DFT results

Task: estimate the GGA-PBEsol result for In4Sn3GeBi4 in No. 8.
Answer: mean distance from Sn to its 12 nearest neighbours 3.387 Å and mean distance from Ge to its 12 nearest neighbours 3.339 Å